Relaxed structures from a DFT study of these cases:
- MoCl5 adsorbed on a full inhibitor layer of benzoic acid (bound by PhCOOH → C7H5O2* + ½ H2; 2.0 per nm²) on bare W(110)
- the reaction [C7H5O2]* + MoCl5 → Cl* + [C7H5O2]MoCl4* at a full inhibitor layer of benzoic acid (bound by PhCOOH → C7H5O2* + ½ H2; 2.0 per nm²) on bare W(110)
- the reaction MoCl5 → MoCl4* + Cl* at a full inhibitor layer of benzoic acid (bound by PhCOOH → C7H5O2* + ½ H2; 2.0 per nm²) on bare W(110)
- MoCl5 adsorbed on a full inhibitor layer of benzoic acid (bound by PhCOOH → C7H5O2* + ½ H2; 2.0 per nm²), less one molecule per cell, on bare W(110)
- the reaction MoCl5 → MoCl4* + Cl* at a full inhibitor layer of benzoic acid (bound by PhCOOH → C7H5O2* + ½ H2; 2.0 per nm²), less one molecule per cell, on bare W(110)

They can include metastable forms and reference structures, such as a clean host or a free molecule. Learned potentials proposed many of the starting structures, and made any amorphous part.

A slab (C21Cl5H15MoO6W84, net moment 2 μB), relaxed in r2SCAN+rVV10 with the first 42 atoms held:
132
Lattice="12.9382 0 0 -5.9863 11.47 0 0 0 27.5" pbc="T T F"
W 3.862 0.273 6
W 11.586 0.819 6
W 6.373 1.365 6
W 1.159 1.912 6
W 8.883 2.458 6
W 3.669 3.004 6
W -1.545 3.55 6
W 6.179 4.096 6
W 0.965 4.643 6
W 8.69 5.189 6
W 3.476 5.735 6
W -1.738 6.281 6
W 5.986 6.827 6
W 0.772 7.374 6
W 8.497 7.92 6
W 3.283 8.466 6
W -1.931 9.012 6
W 5.793 9.558 6
W 0.579 10.104 6
W -4.635 10.651 6
W 3.09 11.197 6
W 0 0 8.235
W 7.724 0.546 8.235
W 2.51 1.092 8.235
W 10.235 1.639 8.235
W 5.021 2.185 8.235
W -0.193 2.731 8.235
W 7.531 3.277 8.235
W 2.317 3.823 8.235
W 10.042 4.37 8.235
W 4.828 4.916 8.235
W -0.386 5.462 8.235
W 7.338 6.008 8.235
W 2.124 6.554 8.235
W -3.09 7.101 8.235
W 4.635 7.647 8.235
W -0.579 8.193 8.235
W 7.145 8.739 8.235
W 1.931 9.285 8.235
W -3.283 9.832 8.235
W 4.441 10.378 8.235
W -0.772 10.924 8.235
W 6.395 1.363 10.436
W 0.773 7.361 10.435
W -1.939 9.013 10.44
W 3.097 11.195 10.449
W 3.872 0.261 10.461
W 11.585 0.833 10.484
W 1.163 1.91 10.471
W 8.898 2.465 10.474
W 3.648 2.993 10.469
W -1.531 3.566 10.471
W 6.182 4.105 10.47
W 0.975 4.631 10.469
W 8.674 5.178 10.462
W 3.48 5.727 10.466
W -1.761 6.283 10.465
W 5.996 6.843 10.489
W 8.49 7.914 10.495
W 3.279 8.466 10.482
W 5.786 9.564 10.461
W 0.587 10.094 10.472
W -4.64 10.655 10.486
W 10.203 1.675 12.557
W 5.044 2.173 12.62
W 4.859 4.957 12.576
W -0.406 5.452 12.633
W -3.086 7.075 12.577
W 1.902 9.289 12.602
W -0.783 10.906 12.592
W 12.906 0.026 12.663
W 7.696 0.55 12.701
W 2.503 1.029 12.72
W 7.555 3.307 12.726
W 2.389 3.794 12.725
W 2.125 6.517 12.722
W 4.616 7.667 12.674
W -0.561 8.181 12.672
W 7.148 8.783 12.715
W -3.225 9.836 12.689
W 4.381 10.383 12.736
W -0.213 2.729 12.772
W 10.043 4.373 12.771
W 7.348 6.036 12.798
C 5.624 0.835 14.582
C 3.528 2.265 14.616
C -1.162 4.29 14.626
C 1.135 7.961 14.614
O 2.738 1.211 14.728
O -0.507 3.113 14.736
C 5.815 3.298 14.66
O 2.951 3.469 14.677
O 10.436 4.297 14.749
C -1.082 6.834 14.691
C 5.82 8.172 14.718
C 6.967 10.364 14.74
C 4.972 2.129 14.792
C -0.424 5.534 14.806
C 1.023 5.511 14.823
O 7.066 6.16 14.781
C -0.308 8.043 14.834
C 4.533 8.869 14.779
C 5.686 11.053 14.795
C 7.067 0.691 14.856
C 7.857 1.889 14.875
C 7.262 3.21 14.881
C 1.823 6.698 14.892
H 1.669 8.875 14.931
C 7.046 8.93 14.873
H -0.978 11.441 14.884
H 5.362 4.249 14.965
H -2.127 6.873 15.019
C 4.48 10.297 14.959
Cl -2.93 9.764 15.149
H -5.107 10.909 15.105
H 11.672 0.603 15.169
H 1.463 4.594 15.186
C 5.929 6.752 15.172
H 3.711 8.307 15.202
H 8.866 1.832 15.277
H 7.748 4 15.439
H 7.854 8.48 15.432
H -0.71 8.861 15.411
H 2.739 6.654 15.475
H 3.649 10.736 15.494
H 1.383 11.334 15.489
O 5.084 6.206 15.856
Cl -3.499 7.488 17.459
Cl -0.805 10.382 17.597
Mo -2.949 9.657 17.815
Cl -4.591 11.191 17.757
Cl -2.862 9.487 20.073

A slab (C21Cl5H15MoO6W84, net moment 2 μB), relaxed in r2SCAN+rVV10 with the first 42 atoms held:
132
Lattice="12.9382 0 0 -5.9863 11.47 0 0 0 27.5" pbc="T T F"
W 3.862 0.273 6
W 11.586 0.819 6
W 6.373 1.365 6
W 1.159 1.912 6
W 8.883 2.458 6
W 3.669 3.004 6
W -1.545 3.55 6
W 6.179 4.096 6
W 0.965 4.643 6
W 8.69 5.189 6
W 3.476 5.735 6
W -1.738 6.281 6
W 5.986 6.827 6
W 0.772 7.374 6
W 8.497 7.92 6
W 3.283 8.466 6
W -1.931 9.012 6
W 5.793 9.558 6
W 0.579 10.104 6
W -4.635 10.651 6
W 3.09 11.197 6
W 0 0 8.235
W 7.724 0.546 8.235
W 2.51 1.092 8.235
W 10.235 1.639 8.235
W 5.021 2.185 8.235
W -0.193 2.731 8.235
W 7.531 3.277 8.235
W 2.317 3.823 8.235
W 10.042 4.37 8.235
W 4.828 4.916 8.235
W -0.386 5.462 8.235
W 7.338 6.008 8.235
W 2.124 6.554 8.235
W -3.09 7.101 8.235
W 4.635 7.647 8.235
W -0.579 8.193 8.235
W 7.145 8.739 8.235
W 1.931 9.285 8.235
W -3.283 9.832 8.235
W 4.441 10.378 8.235
W -0.772 10.924 8.235
W 6.396 1.365 10.439
W 0.767 7.362 10.429
W -1.94 9.016 10.436
W 3.097 11.193 10.449
W 3.874 0.266 10.461
W 11.586 0.828 10.486
W 1.163 1.911 10.473
W 8.897 2.461 10.472
W 3.651 3 10.471
W -1.533 3.562 10.467
W 6.177 4.099 10.477
W 0.971 4.628 10.462
W 8.675 5.175 10.459
W 3.483 5.728 10.479
W -1.763 6.286 10.459
W 5.986 6.842 10.506
W 8.492 7.923 10.486
W 3.279 8.467 10.485
W 5.786 9.557 10.466
W 0.587 10.094 10.467
W -4.633 10.662 10.484
W 10.206 1.668 12.554
W 5.048 2.198 12.63
W 4.82 4.929 12.634
W -0.423 5.446 12.627
W -3.086 7.082 12.578
W 1.903 9.289 12.599
W -0.779 10.905 12.586
W 12.903 0.021 12.668
W 7.7 0.545 12.696
W 2.504 1.046 12.723
W 7.566 3.285 12.736
W 2.381 3.803 12.726
W 7.392 6.027 12.707
W 2.068 6.529 12.684
W 4.62 7.664 12.736
W -0.568 8.196 12.667
W 7.196 8.802 12.707
W -3.224 9.844 12.689
W 4.387 10.365 12.748
W -0.214 2.73 12.769
W 10.039 4.365 12.766
O 4.743 6.199 14.45
C 5.637 0.8 14.565
C 3.546 2.258 14.617
C -1.177 4.286 14.621
C 1.107 7.963 14.606
O 2.737 1.217 14.731
O -0.515 3.112 14.735
C 5.847 3.249 14.737
O 2.984 3.473 14.686
O 10.422 4.285 14.747
C -1.105 6.832 14.676
C 5.917 6.802 14.674
C 7.078 0.644 14.849
C 4.99 2.094 14.807
C -0.447 5.534 14.799
C 1.001 5.509 14.793
O 7.01 6.127 14.768
C -0.333 8.044 14.826
C 5.847 8.234 14.814
C 4.55 8.898 14.809
C 6.988 10.402 14.788
C 5.711 11.082 14.813
C 7.883 1.833 14.869
C 7.295 3.156 14.901
C 1.797 6.699 14.856
H 1.648 8.873 14.922
C 7.077 8.964 14.909
H -0.968 11.404 14.861
H -2.152 6.87 15.001
C 4.487 10.337 14.955
H 5.401 4.185 15.05
H 1.446 4.591 15.149
H -5.088 10.962 15.13
H 11.691 0.638 15.169
H 3.72 8.343 15.226
Cl -2.917 9.798 15.16
H 8.894 1.764 15.263
H 7.804 3.94 15.448
H 2.725 6.652 15.412
H 7.907 8.502 15.424
H -0.74 8.862 15.398
H 3.665 10.777 15.504
H 1.386 11.28 15.476
Cl -3.439 7.49 17.457
Cl -0.757 10.394 17.587
Mo -2.899 9.664 17.81
Cl -4.548 11.194 17.79
Cl -2.79 9.478 20.07

A slab (C21H15O6W84), relaxed in r2SCAN+rVV10 with the first 42 atoms held:
126
Lattice="12.9382 0 0 -5.9863 11.47 0 0 0 22.5" pbc="T T F"
W 3.862 0.273 6
W 11.586 0.819 6
W 6.373 1.365 6
W 1.159 1.912 6
W 8.883 2.458 6
W 3.669 3.004 6
W -1.545 3.55 6
W 6.179 4.096 6
W 0.965 4.643 6
W 8.69 5.189 6
W 3.476 5.735 6
W -1.738 6.281 6
W 5.986 6.827 6
W 0.772 7.374 6
W 8.497 7.92 6
W 3.283 8.466 6
W -1.931 9.012 6
W 5.793 9.558 6
W 0.579 10.104 6
W -4.635 10.651 6
W 3.09 11.197 6
W 0 0 8.235
W 7.724 0.546 8.235
W 2.51 1.092 8.235
W 10.235 1.639 8.235
W 5.021 2.185 8.235
W -0.193 2.731 8.235
W 7.531 3.277 8.235
W 2.317 3.823 8.235
W 10.042 4.37 8.235
W 4.828 4.916 8.235
W -0.386 5.462 8.235
W 7.338 6.008 8.235
W 2.124 6.554 8.235
W -3.09 7.101 8.235
W 4.635 7.647 8.235
W -0.579 8.193 8.235
W 7.145 8.739 8.235
W 1.931 9.285 8.235
W -3.283 9.832 8.235
W 4.441 10.378 8.235
W -0.772 10.924 8.235
W 3.884 0.284 10.443
W 6.397 1.367 10.443
W 0.763 7.366 10.442
W -1.941 9.019 10.432
W 3.1 11.19 10.45
W 11.59 0.824 10.488
W 1.164 1.913 10.476
W 8.9 2.459 10.473
W 3.648 3.004 10.478
W -1.531 3.563 10.469
W 6.174 4.097 10.481
W 0.969 4.632 10.468
W 8.676 5.167 10.459
W 3.478 5.733 10.486
W -1.762 6.287 10.463
W 5.982 6.838 10.508
W 8.479 7.9 10.47
W 3.281 8.47 10.494
W 5.786 9.551 10.466
W 0.588 10.097 10.473
W -4.63 10.659 10.465
W -3.236 9.853 12.55
W 10.215 1.662 12.551
W 5.035 2.192 12.646
W 4.817 4.938 12.64
W -0.428 5.452 12.634
W -3.09 7.089 12.58
W 1.892 9.298 12.606
W -0.806 10.916 12.594
W 12.928 0.003 12.675
W 7.706 0.543 12.694
W 2.508 1.033 12.725
W 7.563 3.276 12.74
W 2.38 3.803 12.74
W 7.396 6.014 12.708
W 2.062 6.536 12.696
W 4.625 7.675 12.746
W -0.6 8.227 12.711
W 7.218 8.783 12.703
W -0.212 2.729 12.771
W 10.033 4.363 12.766
W 4.412 10.371 12.766
O 4.763 6.231 14.465
C 5.619 0.787 14.56
C 3.517 2.216 14.626
C -1.178 4.285 14.618
C 1.026 8.018 14.625
O -0.508 3.115 14.741
C 5.813 3.237 14.746
O 2.931 3.424 14.703
C -1.152 6.826 14.69
C 5.952 6.815 14.675
C 7.064 0.631 14.838
O 2.725 1.157 14.756
C 4.964 2.075 14.823
O 10.419 4.277 14.75
C -0.464 5.541 14.808
C 0.987 5.55 14.799
O 7.031 6.113 14.776
C 5.92 8.247 14.826
C 4.634 8.939 14.818
C 7.118 10.395 14.84
C 5.858 11.101 14.834
H -0.994 11.38 14.823
C 7.861 1.829 14.858
C 7.264 3.15 14.901
C 1.753 6.763 14.861
C -0.419 8.064 14.871
H 1.562 8.931 14.94
C 7.169 8.953 14.927
H -2.206 6.822 14.995
C 4.603 10.384 14.958
H 5.363 4.174 15.052
H 11.852 0.658 15.186
H 1.454 4.645 15.161
H 3.797 8.402 15.246
H -4.946 10.942 15.18
H 8.873 1.764 15.252
H 2.666 6.747 15.444
H 7.998 8.458 15.413
H 7.771 3.933 15.452
H -0.854 8.861 15.458
H 3.805 10.835 15.533
H 1.381 11.274 15.471

A slab (C21Cl5H15MoO6W84, net moment 2 μB), relaxed in r2SCAN+rVV10 with the first 42 atoms held:
132
Lattice="12.9382 0 0 -5.9863 11.47 0 0 0 27.5" pbc="T T F"
W 3.862 0.273 6
W 11.586 0.819 6
W 6.373 1.365 6
W 1.159 1.912 6
W 8.883 2.458 6
W 3.669 3.004 6
W -1.545 3.55 6
W 6.179 4.096 6
W 0.965 4.643 6
W 8.69 5.189 6
W 3.476 5.735 6
W -1.738 6.281 6
W 5.986 6.827 6
W 0.772 7.374 6
W 8.497 7.92 6
W 3.283 8.466 6
W -1.931 9.012 6
W 5.793 9.558 6
W 0.579 10.104 6
W -4.635 10.651 6
W 3.09 11.197 6
W 0 0 8.235
W 7.724 0.546 8.235
W 2.51 1.092 8.235
W 10.235 1.639 8.235
W 5.021 2.185 8.235
W -0.193 2.731 8.235
W 7.531 3.277 8.235
W 2.317 3.823 8.235
W 10.042 4.37 8.235
W 4.828 4.916 8.235
W -0.386 5.462 8.235
W 7.338 6.008 8.235
W 2.124 6.554 8.235
W -3.09 7.101 8.235
W 4.635 7.647 8.235
W -0.579 8.193 8.235
W 7.145 8.739 8.235
W 1.931 9.285 8.235
W -3.283 9.832 8.235
W 4.441 10.378 8.235
W -0.772 10.924 8.235
W 6.392 1.368 10.442
W 5.971 6.837 10.45
W 5.786 9.587 10.441
W 3.105 11.201 10.437
W 3.87 0.277 10.475
W 11.596 0.845 10.484
W 1.164 1.898 10.477
W 8.903 2.463 10.484
W 3.658 2.987 10.496
W -1.534 3.569 10.48
W 6.18 4.102 10.476
W 0.97 4.627 10.475
W 8.676 5.187 10.488
W 3.475 5.726 10.458
W -1.756 6.287 10.467
W 0.765 7.369 10.452
W 8.492 7.9 10.47
W 3.276 8.47 10.474
W -1.953 9 10.455
W 0.585 10.095 10.469
W -4.627 10.659 10.477
W 10.261 1.659 12.578
W 5.135 2.137 12.649
W 2.318 3.784 12.619
W 4.828 4.983 12.63
W -0.407 5.469 12.637
W 4.608 7.609 12.598
W 7.116 8.763 12.621
W 1.949 9.275 12.617
W -3.263 9.911 12.603
W -0.764 10.864 12.591
W 0.048 0.073 12.734
W 7.76 0.487 12.675
W 7.249 5.983 12.736
W 2.092 6.588 12.71
W -3.165 7.162 12.727
W -0.636 8.2 12.725
W 4.473 10.365 12.704
W 2.605 1.108 12.84
W -0.181 2.771 12.808
W 7.576 3.28 12.763
W 10.037 4.38 12.766
C 6.077 0.558 14.485
C -1.17 4.345 14.644
C 7.843 7.449 14.62
C 1.118 8.017 14.633
C 5.636 8.709 14.567
C -5.161 9.946 14.62
Cl 3.642 4.314 14.686
O 10.428 4.35 14.745
O -3.76 7.489 14.671
C 7.506 0.44 14.828
C 8.286 1.652 14.759
C 5.352 1.824 14.797
O -0.518 3.165 14.757
C -0.432 5.587 14.828
C 1.002 5.562 14.831
O 7.271 6.262 14.755
C -1.081 6.882 14.826
H 5.12 7.764 14.835
C 7.086 8.679 14.788
H -0.494 11.122 14.773
O 3.022 1.217 14.854
C 1.799 6.749 14.9
C -0.32 8.095 14.903
H 1.692 8.909 14.935
C 4.881 9.94 14.866
H -4.101 9.95 14.914
C 5.63 11.164 14.899
C 7.075 11.209 14.883
C 7.634 2.936 14.952
C 6.212 2.966 14.975
H 9.322 1.612 15.098
H 1.422 4.627 15.164
H -2.086 6.903 15.218
H 11.14 0.574 15.317
H 8.171 3.742 15.44
H 5.79 3.874 15.372
H 1.865 11.079 15.427
H 0.618 0.509 15.463
C 4.064 1.606 15.523
H 2.717 6.736 15.472
H -0.729 8.917 15.477
H 4.008 9.861 15.503
O 4.067 1.693 16.766
Cl -2.706 10.32 17.063
Cl 1.187 2.383 17.284
Mo 2.604 0.801 18.086
Cl -4.965 11.217 19.374
Cl 3.936 1.521 19.734

A slab (C21Cl5H15MoO6W84, net moment 2 μB), relaxed in r2SCAN+rVV10 with the first 42 atoms held:
132
Lattice="12.9382 0 0 -5.9863 11.47 0 0 0 27.5" pbc="T T F"
W 3.862 0.273 6
W 11.586 0.819 6
W 6.373 1.365 6
W 1.159 1.912 6
W 8.883 2.458 6
W 3.669 3.004 6
W -1.545 3.55 6
W 6.179 4.096 6
W 0.965 4.643 6
W 8.69 5.189 6
W 3.476 5.735 6
W -1.738 6.281 6
W 5.986 6.827 6
W 0.772 7.374 6
W 8.497 7.92 6
W 3.283 8.466 6
W -1.931 9.012 6
W 5.793 9.558 6
W 0.579 10.104 6
W -4.635 10.651 6
W 3.09 11.197 6
W 0 0 8.235
W 7.724 0.546 8.235
W 2.51 1.092 8.235
W 10.235 1.639 8.235
W 5.021 2.185 8.235
W -0.193 2.731 8.235
W 7.531 3.277 8.235
W 2.317 3.823 8.235
W 10.042 4.37 8.235
W 4.828 4.916 8.235
W -0.386 5.462 8.235
W 7.338 6.008 8.235
W 2.124 6.554 8.235
W -3.09 7.101 8.235
W 4.635 7.647 8.235
W -0.579 8.193 8.235
W 7.145 8.739 8.235
W 1.931 9.285 8.235
W -3.283 9.832 8.235
W 4.441 10.378 8.235
W -0.772 10.924 8.235
W 6.394 1.362 10.436
W 0.776 7.36 10.436
W -1.936 9.011 10.438
W 3.868 0.256 10.463
W 11.582 0.835 10.484
W 1.162 1.91 10.472
W 8.896 2.466 10.474
W 3.648 2.992 10.467
W -1.533 3.567 10.472
W 6.179 4.101 10.467
W 0.975 4.631 10.468
W 8.672 5.18 10.465
W 3.481 5.727 10.465
W -1.76 6.284 10.465
W 5.996 6.845 10.488
W 8.495 7.923 10.496
W 3.28 8.467 10.481
W 5.786 9.566 10.461
W 0.588 10.092 10.473
W -4.644 10.657 10.483
W 3.096 11.196 10.45
W 10.2 1.676 12.558
W 5.041 2.173 12.617
W 4.862 4.953 12.578
W -0.404 5.452 12.633
W -3.083 7.08 12.576
W 1.904 9.287 12.604
W -0.782 10.901 12.589
W 12.9 0.029 12.665
W 7.693 0.551 12.707
W 2.498 1.025 12.717
W 7.551 3.305 12.729
W 2.387 3.792 12.721
W 2.131 6.513 12.721
W 4.62 7.662 12.671
W -0.553 8.177 12.675
W 7.158 8.791 12.718
W -3.218 9.829 12.73
W 4.382 10.383 12.737
W -0.216 2.729 12.773
W 10.041 4.375 12.773
W 7.346 6.035 12.761
C 5.618 0.836 14.589
C 3.521 2.266 14.616
C 5.807 3.301 14.644
C -1.162 4.293 14.625
C 1.129 7.967 14.627
O 2.735 1.21 14.727
O -0.508 3.114 14.736
O 2.943 3.468 14.673
O 10.435 4.299 14.75
C -1.082 6.836 14.702
C 5.822 8.176 14.71
C 4.965 2.131 14.787
C -0.425 5.536 14.807
C 1.023 5.512 14.819
O 7.044 6.154 14.793
C -0.311 8.046 14.847
C 4.533 8.867 14.77
C 6.964 10.373 14.759
C 5.681 11.055 14.802
C 7.061 0.694 14.861
C 7.848 1.895 14.878
C 7.253 3.217 14.881
H 5.344 4.248 14.946
C 1.819 6.702 14.887
H 1.671 8.874 14.946
C 7.051 8.937 14.872
H -0.992 11.445 14.882
H -2.129 6.873 15.023
C 4.476 10.295 14.957
Cl -2.949 9.744 15.09
H -5.109 10.914 15.133
H 11.658 0.605 15.174
H 1.465 4.597 15.185
C 5.964 6.777 15.174
H 3.712 8.308 15.197
H 8.856 1.841 15.283
H 7.733 4.005 15.448
H -0.733 8.867 15.407
H 2.725 6.665 15.481
H 7.85 8.496 15.451
H 3.645 10.724 15.5
H 1.385 11.341 15.495
O 5.126 6.258 15.94
Cl 4.327 4.039 17.78
Cl 3.429 7.831 17.948
Cl 7.157 6.758 18.083
Mo 4.969 6.171 18.164
Cl 4.845 6.067 20.431

A slab (C14Cl5H10MoO4W84, net moment 1 μB), relaxed in r2SCAN+rVV10 with the first 42 atoms held:
118
Lattice="12.9382 0 0 -5.9863 11.47 0 0 0 25" pbc="T T F"
W 3.862 0.273 6
W 11.586 0.819 6
W 6.373 1.365 6
W 1.159 1.912 6
W 8.883 2.458 6
W 3.669 3.004 6
W -1.545 3.55 6
W 6.179 4.096 6
W 0.965 4.643 6
W 8.69 5.189 6
W 3.476 5.735 6
W -1.738 6.281 6
W 5.986 6.827 6
W 0.772 7.374 6
W 8.497 7.92 6
W 3.283 8.466 6
W -1.931 9.012 6
W 5.793 9.558 6
W 0.579 10.104 6
W -4.635 10.651 6
W 3.09 11.197 6
W 0 0 8.235
W 7.724 0.546 8.235
W 2.51 1.092 8.235
W 10.235 1.639 8.235
W 5.021 2.185 8.235
W -0.193 2.731 8.235
W 7.531 3.277 8.235
W 2.317 3.823 8.235
W 10.042 4.37 8.235
W 4.828 4.916 8.235
W -0.386 5.462 8.235
W 7.338 6.008 8.235
W 2.124 6.554 8.235
W -3.09 7.101 8.235
W 4.635 7.647 8.235
W -0.579 8.193 8.235
W 7.145 8.739 8.235
W 1.931 9.285 8.235
W -3.283 9.832 8.235
W 4.441 10.378 8.235
W -0.772 10.924 8.235
W 6.394 1.36 10.445
W 8.515 7.905 10.434
W -1.93 9.018 10.435
W 3.866 0.261 10.471
W 11.605 0.84 10.493
W 1.163 1.913 10.476
W 8.897 2.462 10.474
W 3.646 2.993 10.473
W -1.532 3.565 10.474
W 6.176 4.1 10.478
W 0.973 4.634 10.477
W 8.665 5.172 10.467
W 3.485 5.734 10.487
W -1.753 6.287 10.463
W 5.978 6.832 10.456
W 0.778 7.366 10.453
W 3.277 8.459 10.501
W 5.762 9.567 10.459
W 0.587 10.091 10.485
W -4.628 10.668 10.46
W 3.094 11.188 10.464
W -3.078 7.091 12.546
W 7.194 8.711 12.516
W 10.206 1.672 12.557
W 5.032 2.177 12.634
W 4.891 4.982 12.601
W -0.414 5.459 12.637
W 1.933 9.306 12.647
W -0.82 10.907 12.604
W 12.907 0.026 12.676
W 7.699 0.549 12.709
W 7.545 3.307 12.745
W 2.38 3.798 12.719
W 2.111 6.531 12.744
W -0.581 8.206 12.705
W -3.283 9.849 12.712
W 4.401 10.383 12.679
W 2.469 1.024 12.751
W -0.22 2.738 12.789
W 10.034 4.367 12.754
W 7.36 6.037 12.754
W 4.623 7.666 12.767
C 5.577 0.842 14.591
C 3.5 2.293 14.63
C -1.214 4.302 14.624
O 2.717 1.233 14.747
O -0.538 3.136 14.738
C 5.801 3.303 14.666
O 2.928 3.497 14.692
O 10.386 4.292 14.739
C -1.173 6.851 14.712
C 1.023 8.007 14.654
C 4.941 2.145 14.806
C 0.944 5.541 14.828
C -0.499 5.556 14.809
C 7.019 0.676 14.857
C 7.826 1.865 14.868
C 7.247 3.198 14.892
H 5.358 4.269 14.947
C 1.72 6.739 14.901
C -0.422 8.073 14.879
Mo 6.72 8.89 14.935
Cl 5.658 11.118 14.879
H -1.049 11.454 14.873
H -2.221 6.866 15.025
H 1.585 8.901 14.979
Cl 7.646 6.543 15.142
Cl -3.716 9.563 15.084
H 1.394 4.628 15.185
Cl 4.596 7.868 15.234
H 8.829 1.79 15.278
H -0.865 8.888 15.437
H 7.745 3.953 15.486
H 2.594 6.723 15.535
H 1.344 11.321 15.487
Cl 7.027 8.994 17.308

A slab (C14Cl5H10MoO4W84, net moment 1 μB), relaxed in r2SCAN+rVV10 with the first 42 atoms held:
118
Lattice="12.9382 0 0 -5.9863 11.47 0 0 0 25" pbc="T T F"
W 3.862 0.273 6
W 11.586 0.819 6
W 6.373 1.365 6
W 1.159 1.912 6
W 8.883 2.458 6
W 3.669 3.004 6
W -1.545 3.55 6
W 6.179 4.096 6
W 0.965 4.643 6
W 8.69 5.189 6
W 3.476 5.735 6
W -1.738 6.281 6
W 5.986 6.827 6
W 0.772 7.374 6
W 8.497 7.92 6
W 3.283 8.466 6
W -1.931 9.012 6
W 5.793 9.558 6
W 0.579 10.104 6
W -4.635 10.651 6
W 3.09 11.197 6
W 0 0 8.235
W 7.724 0.546 8.235
W 2.51 1.092 8.235
W 10.235 1.639 8.235
W 5.021 2.185 8.235
W -0.193 2.731 8.235
W 7.531 3.277 8.235
W 2.317 3.823 8.235
W 10.042 4.37 8.235
W 4.828 4.916 8.235
W -0.386 5.462 8.235
W 7.338 6.008 8.235
W 2.124 6.554 8.235
W -3.09 7.101 8.235
W 4.635 7.647 8.235
W -0.579 8.193 8.235
W 7.145 8.739 8.235
W 1.931 9.285 8.235
W -3.283 9.832 8.235
W 4.441 10.378 8.235
W -0.772 10.924 8.235
W 6.395 1.364 10.443
W 8.517 7.913 10.436
W -1.933 9.015 10.443
W 3.874 0.273 10.452
W 11.587 0.823 10.504
W 1.155 1.909 10.491
W 8.897 2.464 10.472
W 3.642 2.996 10.472
W -1.54 3.565 10.487
W 6.164 4.08 10.457
W 0.971 4.633 10.471
W 8.669 5.176 10.455
W 3.478 5.733 10.48
W -1.752 6.284 10.471
W 5.981 6.842 10.461
W 0.778 7.368 10.456
W 3.284 8.471 10.503
W 5.784 9.566 10.478
W 0.584 10.094 10.478
W -4.634 10.658 10.478
W 3.093 11.196 10.453
W 10.211 1.652 12.577
W 5.033 2.175 12.638
W 4.886 4.948 12.583
W -0.406 5.463 12.639
W 7.343 5.995 12.573
W -3.128 7.08 12.585
W 7.159 8.723 12.621
W 1.906 9.289 12.635
W -3.249 9.878 12.608
W -0.814 10.912 12.607
W 7.692 0.558 12.676
W 2.507 1.022 12.736
W 7.548 3.3 12.744
W 2.389 3.813 12.723
W 2.117 6.531 12.725
W -0.591 8.209 12.708
W -0.22 2.736 12.78
W 10.02 4.393 12.793
W 4.701 7.647 12.769
W 4.378 10.382 12.752
W 6.913 11.456 12.765
C 5.595 0.835 14.582
C 3.512 2.276 14.618
C -1.151 4.301 14.631
C 1.018 8.042 14.641
Cl -4.091 8.712 14.644
O 2.725 1.22 14.737
O -0.481 3.139 14.737
C 5.801 3.295 14.676
O 2.933 3.48 14.684
C -1.143 6.834 14.739
C 7.04 0.679 14.836
C 4.951 2.132 14.812
O 10.442 4.283 14.751
C -0.445 5.558 14.818
C 1 5.573 14.831
C 7.839 1.875 14.858
C 7.248 3.204 14.896
C 1.742 6.792 14.891
C -0.427 8.078 14.883
Mo 6.097 9.407 14.916
H -1.022 11.439 14.86
H 5.346 4.253 14.954
H 1.559 8.943 14.974
H -2.183 6.811 15.061
Cl 0.1 0.124 15.174
H 1.471 4.672 15.196
Cl 4.955 7.252 15.188
Cl 3.996 10.475 15.201
H 8.845 1.8 15.263
H 7.741 3.963 15.492
H 2.64 6.82 15.492
H -0.873 8.881 15.455
H 1.372 11.325 15.464
Cl 6.653 9.095 17.206
